- gaseous TeMePh, name: methyl(phenyl)tellurium: binary-encounter-Bethe (BEB) theory on G0W0 levels//ωB97X-D3(BJ) (remark: not checked against measurements) total electron-impact ionization cross section at 50 eV 22.6 Å², total electron-impact ionization cross section at 70 eV 23.1 Å², total electron-impact ionization cross section at 100 eV 21.9 Å², total electron-impact ionization cross section at 200 eV 16.7 Å², total electron-impact ionization cross section at 500 eV 9.56 Å², total electron-impact ionization cross section at 1000 eV 5.73 Å²
- luzonite Ga0.75Al0.25As (space group #215), Ga-site Ta, ordered alloy, chemical potentials referenced to the elemental phases: HSE06 (remark: a hybrid suits this metal reservoir poorly; not checked against measurements) E_form (E_F at midgap) 2.40 eV, ground-state defect charge for E_F − E_V = E_g/2 0.00 e, energy of formation for net charge +2 with the electron chemical potential at the VBM 1.48 eV, energy of formation for net charge +1 with the electron chemical potential at the VBM 1.67 eV, energy of formation for net charge 0 with the electron chemical potential at the VBM 2.40 eV
- 3C-GaP, Ga-site Cu, charge -1, spin 1/2, about C1 symmetry, nucleus: P with 4 Ga at 2.36 to 2.39 Å, 5.93 Å from the atom with the most spin: PBEsol on HSE06 geometries (remark: the isotropic part lacks core polarization; in a test radical the isotropic part was over 25% off the all-electron value) isotropic hfcc a(³¹P) 25.2 MHz, anisotropic part of the ³¹P hyperfine tensor, (A∥ − a_iso)/2 13.5 MHz
- gaseous PMe2(NiPr2)⁺, doublet, cation of: (diisopropylamino)dimethylphosphine: ωB97X-D3(BJ) Hirshfeld partial charge on phosphorus 0.39 e, Hirshfeld charge on each CH3 ligand 0.12 e, Hirshfeld charge on the diisopropylamido ligand 0.37 e, P Hirshfeld spin population 0.48, Hirshfeld spin population on each methyl ligand 0.07, summed Hirshfeld spin population over the diisopropylamido ligand atoms 0.36
- a-In–Ga–Zn–O with cation ratio In:Ga:Zn = 1:4:1, O atom (bonded to 1 In and 2 Ga; 3.41 Å from the defect) at an O vacancy (charge +2; the missing O was bonded to 2 In and 1 Ga; nearest metals In at 2.3 Å, Ga at 2.7 Å, In at 2.8 Å, Ga at 3.1 Å and Ga at 3.3 Å): LAK on r2SCAN geometries (remark: such values missed their lab check; a learned potential made the glass) C_Q(¹⁷O) 5.31 MHz
- polar orthorhombic (Pca21) HfO2 with Sc on 6.25% of the cation sites and Mo on 3.12% of the cation sites, stress-free, one quasi-random Hf29Sc2MoO64 cell, uniform polarization reversal with the polar and spacer layers swapping roles: r2SCAN (remark: not checked against measurements; another path to the same state is lower) activation barrier for ferroelectric switching 55.4 meV per formula unit
- clean InN(11-20), reaction InCH3(g) → InCH3* (adsorption of a growth species), 1.40 nm² cell: ωB97M-V//r2SCAN+rVV10 (remark: not checked against measurements) adsorption energy E_ads (negative if bound) -2.40 eV
- junction of amorphous HfO2 and amorphous SiO2 between TiN(001) slabs with its oxygen content raised by 1.7 atoms per square nanometer, Si atom (bonded to 3 O at 1.61 to 1.67 Å and 1 Si at 2.41 Å; 1.5 Å from the defect's centre; 4.2 Å into the amorphous SiO2 from the electrode's outer plane) at an O vacancy (4.1 Å into the amorphous SiO2 from the electrode's outer plane) in a stack: r2SCAN ΔSCF (remark: atoms' shifts narrowly missed their lab check; one small model of the interface; the stack has a lower, rebuilt form; the shift's zero is unsure by a few tenths of an eV; the frozen core made Si's shifts 12% too large in test molecules) Si 2p XPS chemical shift from the mean binding energy 3–5.5 Å from the metal electrode in defect-free amorphous SiO2 -0.19 eV
- a-In–Ga–Zn–O with cation ratio In:Ga:Zn = 3:2:1, O atom (of a hydroxyl; neighbours Zn at 2.14 Å (which has 5 O), In at 2.18 Å (5 O), In at 2.36 Å (6 O), In at 2.50 Å (6 O); H at 0.978 Å; 0.98 Å from the defect) at interstitial H (charge +1; as a hydroxyl; nearest metals In at 2.3 Å, In at 2.5 Å, In at 2.6 Å, Zn at 2.7 Å and In at 2.8 Å): r2SCAN (remark: such values missed their lab check; a learned potential made the glass) C_Q(¹⁷O) -5.29 MHz, EFG tensor asymmetry 0.21
- O3 adsorbed on the clean m-WO3(001) surface, adsorbed without dissociation, 0.92/nm²: r2SCAN+rVV10 shortest O_ads–W_surf bond distance 2.44 Å, largest adsorption-induced change in O-O bond length 0.037 Å
- Ge-O bond cleavage of cluster Ge(OH)3-OGe(OH)3 (modelling GeO2) by aqueous oxalic acid, explicit solvation by 3 further H2O, 1 mol dm⁻³ etchant, by an associative mechanism: PBE0-D3(BJ)/SMD//B3LYP-D4 (remark: this method missed its lab check; the vibrations don't confirm a saddle) TS6 Gibbs energy vs. free reactants (Ge-O bond rupture, 25 °C) 31.8 kJ/mol
- wet-etch step in which HF and H3O⁺ in water jointly break the Si-O bond of the SiO2 cluster model Si(OH)3-OSi(OSiH3)3, associative mechanism, 3 additional explicit waters, preformed etchant complex at 1 mol/L: PBE0-D3(BJ)/SMD//B3LYP-D4 (remark: this method missed its lab check) Gibbs free energy of the reactant complex relative to the separated reactants at 25 °C 22.4 kJ/mol, activation free energy ΔG‡ from the isolated reactants to TS1 at 25 °C (H transfer with formation of the Si-F bond) 61.9 kJ/mol, relative Gibbs energy of intermediate 1 (adduct, 25 °C, separated reactants = 0) 37.5 kJ/mol, Gibbs free energy change from the separated reactants to the second intermediate, an adduct, at 25 °C 39.3 kJ/mol, free energy of the third transition state (Si-O bond breaking) with respect to the isolated reactants at 25 °C 44.1 kJ/mol, G(product complex) − G(separated reactants) at 25 °C 25.1 kJ/mol
- molecule of O2 occupying an interstice in an amorphous oxide of In and Zn in the atomic ratio 1:2, at a site beside a void where it rests at charge 0 as a triplet O2 molecule, with O bonded to Zn at 2.25 Å, Zn at 2.41 Å, and O bonded to no metal, Fermi level at the conduction band minimum, against O2 gas: HSE06 (relaxed in HSE06) (remark: a learned potential made the glass; not checked against measurements, and a related check on crystals missed; without dispersion; one site in one model; includes a lasting rearrangement of the glass) formation energy in charge state -1 0.79 eV
- gaseous IrH(CO)3, name: tricarbonylhydridoiridium: G0W0@ωB97X-D3(BJ)//ωB97X-D3(BJ) (remark: not checked against measurements) electron binding energy of occupied level 7, numbered downward from the highest with degenerate levels taken together 16.3 eV, electron binding energy of occupied level 8, numbered downward from the highest with degenerate levels taken together 16.7 eV, electron binding energy of occupied level 9, numbered downward from the highest with degenerate levels taken together 17.7 eV, electron binding energy of occupied level 10, numbered downward from the highest with degenerate levels taken together 19.5 eV, electron binding energy of occupied level 11, numbered downward from the highest with degenerate levels taken together 20.1 eV, electron binding energy of occupied level 12, numbered downward from the highest with degenerate levels taken together 35.4 eV
- sulfur diffusion along the coincidence-site-lattice interface between rhodium (111) and titanium-terminated TiN(111), periodic interface cell with 16:13 surface cells, 13.9° between the lattices, TiN strain -0.4% × -0.4%: r2SCAN (remark: this method missed its lab check; an idealized interface; may depend on the cell's width) activation energy for migration of the S–vacancy pair on Rh sites along [-101] 1.97 eV, activation energy for migration of the S–vacancy pair on Rh sites along [1-21] 1.97 eV
- reaction H2* → 2 H* on Si-terminated tetragonal WSi2(112) precovered with 9.6 N per nm², supercell area of 1.24 nm²: rev-vdW-DF2 (remark: this method missed its lab check on clean surfaces' barriers; the surface itself rearranges; the layer has a lower arrangement that the search missed; counts from the reactant's rearranged layer; the top may be too high, as its layer is in a higher form than the reactant's; may include a further rebuilding of the surface) reverse barrier referenced to the products adsorbed separately 3.94 eV